bare NiAl(110), N atom (bonded to 2 C and Si, and to Al of the surface; one of 2 alike) of intact adsorbed SiMe2(NMe2)2, coverage 1.08 per nm² by r²SCAN+rVV10 → shortest bond length N-C 1.48 Å, longest bond length N-C 1.49 Å, bond length N-Si 1.80 Å, bond length N-Al (to the surface) 2.31 Å, height above the adsorbate-free surface's top heavy atom 2.6 Å
HfO₂ (T phase, P42/nmc symmetry), in-plane cell vectors of the polar phase's (001) plane scaled by -1% biaxial strain, own orientation of lowest energy by r²SCAN+rVV10 → volume per cation site 32.60 Å³, mean in-plane stress (positive if tensile) -4.2 GPa
4H-SiC, Fᵢ–Oᵢ pair, 4H polytype, charge 0, spin 1/2, about Cs symmetry, nucleus: Si with 1 O at 1.75 Å, 1 F at 1.80 Å and 3 C at 1.89 Å, 2.72 Å from the atom with the most spin by DD-PBE0 on HSE06 geometries (remark: this charge is never the stable one) → net spin on the atom (in its Voronoi cell) 0.019 electrons
amorphous SiO2 with 4.1 OH per nm², Ru atom (in a molecule with no bond to the surface; bonded to 7 C) of intact adsorbed tricarbonyl(1,3-cyclohexadiene)ruthenium, coverage 0.69 per nm² by HSE06 ΔSCF on r²SCAN+rVV10 geometries (remark: its lab check passed, but had no case like this; one small patch, and a learned potential made the glass; the surface is metastable, as it has a lower form; its calibration, in a metal, may not carry over; less sure for a transition metal in a compound) → core-level Ru 3d5/2 binding energy (from the vacuum level of the adsorbate-free surface, calibrated to one measured line) 286.97 eV
gaseous ReO(NH2)⁺, quartet, cation of: amidooxorhenium by r²SCAN-D4//ωB97X-D3(BJ) → electronic energy of the doublet relative to the quartet 0.58 eV
W (space group Im-3m, #229), point defect Clᵢ, Cl₂ partial pressure of 1 bar, provided no compound precipitates by RPBE on rescaled r²SCAN geometries (remark: not checked against measurements) → log10 of the solubility in Cl atoms per host atom (100 °C) -117.4, log10 of the solubility in Cl atoms per host atom (400 °C) -67.1, log10 of the solubility in Cl atoms per host atom (800 °C) -43.7
aniline adsorbed on bare monoclinic ZrO2(-111), coverage 0.75 per nm², intact by r²SCAN+rVV10 → adsorption energy (negative if bound) -1.69 eV
rhombohedral TiBaO₃, point defect In(Ba), Δμi = 0 for all elements, relative to the elemental phases by rev-vdW-DF2 with HSE06 band edges (remark: not checked against measurements) → formation energy with Fermi level in mid gap 5.13 eV, most stable charge with Fermi level in mid gap 1 e